HoCoGa (Pnma), (001) surface, ending in Ho over Ga
functional: DFT (r2SCAN)
WF: 2.49 eV

Ag2HgSnSe4 (Pmn21), (110) surface, ending in HgSe over AgSe
functional: r2SCAN+rVV10
mean in-plane tensile surface stress: -0.1 N/m

Cs2RbInP2 (Ibam), Cs on Rb's site
functional: r2SCAN+rVV10 with HSE06 band edges
(+/0) CTL above the VBM: 0.07 eV
(+/0) CTL below the CBM: 1.48 eV

monoclinic Y$_2$MgVO$_6$(001) surface (#14), outermost layer 1.5 O (out of 2 O), subsurface MgV and, on the other side, outermost layer 0.5 O (out of 2 O), subsurface Y$_2$O$_2$, 2 O, MgV, 2 O, Y$_2$O$_2$, 2 O and MgV
functional: r2SCAN+U
mean specific surface energy: 1.64 J m⁻²
offset of occupied surface levels above the VB edge: 0.38 eV
tensile surface stress averaged over both faces and all in-plane directions: 1.0 N/m

ErFe2Ge2(101) (I4/mmm, no. 139), a half-occupied layer of Er termination above Fe
functional: DFT (r2SCAN)
remark: 4f moments left out
site-projected magnetic moment of the outermost Fe atoms: 2.59 μ_B

L12 ScPd3 (Pm-3m), (111) surface, ending in ScPd3 over ScPd3
functional: DFT (r2SCAN)
mean in-plane tensile surface stress: 1.2 N/m

rhombohedral HgCd$_2$O$_3$ (#166), $\mathrm{Li_{Hg}}$ center
functional: r2SCAN with HSE06 band edges
remark: further charges may be stable
number of unpaired electrons in the 0 charge state: 1
number of unpaired electrons in the -1 charge state: 0.00

(Fe$_x$Rh$_{1-x}$)$_2$O$_3$ (x = 0.75) (#167), randomly substituted solid solution
functional: r2SCAN+U
heat of mixing: 17.3 meV atom⁻¹
ΔH$_{mix}$/[x(1 − x)]: 0.231 eV per shared site
ρ: 5.92 g/cm^3
unit-cell volume increase over the Vegard value: 0.3 %

BeS$_{1-x}$Se$_x$ (x = 0.892) (#216), randomly substituted solid solution
functional: DFT (r2SCAN)
cell volume per atom: 16.9 Å3/atom

tetragonal CeRhSi$_3$(001) surface (#107), outermost layer Rh, subsurface 2 Si
functional: DFT (r2SCAN)
WF: 4.40 eV

zinc-blende GaAs (F-43m), Si on As's site next to Si on As's site
functional: hybrid DFT (HSE06)
total spin moment for q = 0: 0 μ_B
total spin moment for q = -1: 1 μ_B
total spin moment for q = -2: 0 μ_B

monoclinic hafnium trisulphide(10$\bar{1}$) surface (#11), outermost layer half a plane of S, subsurface Hf, half a plane of S and S
functional: r2SCAN+rVV10
surface relaxation Δz of the outer S atoms (relative to the slab center, outward positive): 0.00 Å

monoclinic yttrium oxide fluoride (#14), $\mathrm{V_{Y}}$ center, optimal growth conditions for forming the defect
functional: r2SCAN with HSE06 band edges
defect formation energy at the valence band maximum (q = +3): 3.90 eV
defect formation energy at the valence band maximum (q = +2): 4.00 eV
defect formation energy at the valence band maximum (q = +1): 4.83 eV
defect formation energy at the valence band maximum (q = -2): 9.46 eV
defect formation energy at the valence band maximum (q = -3): 12.14 eV

beta-NaFeO2-type magnesium silicon nitride, $\mathrm{Si_{N}}$ center, 4a position with (x, y, z) = (0.11, 0.16, 0.42)
functional: hybrid DFT (HSE06)
remark: further charges may be stable
(0/−) CTL above the VBM: 2.83 eV
(0/−) CTL below the CBM: 2.70 eV

CuPt-ordered InAs$_{0.5}$P$_{0.5}$, small hole polaron
functional: r2SCAN+rVV10
remark: no self-trapped carrier was found
trapping energy: 0.00 eV

rutile germanium oxide (#136), $\mathrm{Al_{Ge}}$ center
functional: DD-RSH-CAM
remark: further charges may be stable
(0/−) CTL above the VBM: 1.49 eV
(0/−) CTL below the CBM: 3.64 eV